Simulation summary

* diamond(100)-(2×1), with one H on each dimer atom, after replacing 1.0 H per nm² by Cl, removal of one surface atom as CCl(g), 1.01 nm² surface cell: HSE06//r²SCAN+rVV10 (remark: not checked against measurements; an upper bound) lowest removal energy found among the sites, with any ligands supplied by the surface 9.50 eV
* 4H-SiC(0001) with a full H monolayer on the surface Si atoms, after 12.2 nm⁻² of the H have been replaced by Br, removal of one surface atom as SiBr(g), 0.98 nm² surface cell: HSE06//r²SCAN+rVV10 (remark: not checked against measurements; a rebuilt layer, which a real surface needn't reach; an upper bound; its electronic state is in doubt; on the hexagonally stacked one of this polytype's two terraces) lowest removal energy found among the sites, with any ligands supplied by the surface 6.15 eV
* Ge(110) with one H on every top Ge atom after H→Cl exchange of 4.4 per nm², removal of one surface atom as GeCl(g), 1.36 nm² surface cell: r²SCAN+rVV10 (remark: not checked against measurements; an upper bound) lowest removal energy found among the sites, with any ligands supplied by the surface 4.50 eV